Computed values

formula & system & theory & remark & Zn 2p3/2 binding energy (referenced to the vacuum level of the adsorbate-free surface, calibrated to one measured line) [eV] \\
\hline
amorphous InGaZnO4 with 6.9 OH per nm² & surface Zn atom (bonded to 4 O; 1.5 Å below the adsorbate-free surface's top heavy atom) beside the adsorbed product of the step O-H* + O-Mg(C5H5)* → (O)2Mg* + CpH (earlier: MgCp2 binds at O-H and loses Cp as CpH), coverage 0.86 per nm² & HSE06 ΔSCF on r2SCAN+rVV10 geometries & its lab check passed, but had no case like this; one small patch, and a learned potential made the glass; the surface is metastable, as it has a lower form; its calibration, in a metal, may not carry over; the product may have lower forms & 1026.05 \\
hydroxyl-covered wurtzite-type ZnO(0001) bearing 5.6 bridge-bonded OH groups per square nanometer & surface Zn atom (bonded to 3 O, and to Cl of the adsorbate; 1.3 Å below the adsorbate-free surface's top heavy atom) beside reacted SiCl4 (split into Cl3Si (on O) and Cl (on Zn)), adsorbed at a surface density of 0.92 × 10¹⁴ per cm² & r2SCAN ΔSCF on r2SCAN+rVV10 geometries & its lab check passed, but had no case like this; the slab has an unscreened polarization field; the slab's own field lowers the top's lines by roughly 0.2 eV against the substrate's; its calibration, in a metal, may not carry over; other products may be lower & 1024.12 \\